Compound  Space group  Case  Theory  Ionisation energy [eV]
rock-salt magnesium selenide  Fm$\bar{3}$m  (001) surface plane, d$_{slab}$ = 10.9 Å  PBE  5.51
NaBiS2  R-3m  (11-20) surface, 4.0 Å film  LDA  5.06
tantalum(V) oxide  Pmmn  (100) surface plane, d$_{slab}$ = 9.7 Å  HSE06@PBE  7.36
CdTiBr$_6$  -  atomically thin sheet  HSE03  7.66